Simulation summary

crystal  symmetry  case  method  remark  substitution energy E_sub [eV]
CdSnZnO3  P21/m  Li replacing Zn, on 1 of 4 sublattice sites  MACE-MPA-0+D3(BJ) (machine-learned potential)  doubtful: it relaxed to a cell whose proportions differ from the given one's by over 8%  -1.12
TiTaMo2  P4/mmm  Sc replacing Ta, on 1 of 8 sublattice sites  MS-PBEl  doubtful: it includes the strain energy of another functional's geometry  1.59
MgPb2Se3  P-3m1  Br substituting for Se (site 3 of 4), 1 in 18  hybrid DFT (HSE06)  doubtful: it includes the strain energy of another functional's geometry  0.32
Ga3Al3PAs5  Pmm2  Zn replacing Ga (next to 3 As and 1 P), on 1 of 6 sublattice sites  DFT (r2SCAN)  -  0.98